{"compound": "Ge2TeSe4S2", "space_group": "C2, No. 5", "method": "r²SCAN+rVV10", "mean atomic volume [Å^3/atom]": 24.0}
{"compound": "Ru2TaMg", "space_group": "P4/mmm, No. 123", "method": "LDA", "mean atomic volume [Å^3/atom]": 14.8}
{"compound": "AgSb2Sn", "space_group": "P4mm, No. 99", "method": "PET-OMat-S (machine-learned potential)", "mean atomic volume [Å^3/atom]": 25.1}
{"compound": "PtPdCa2H8", "space_group": "C2/m, No. 12", "method": "r²SCAN", "mean atomic volume [Å^3/atom]": 10.8}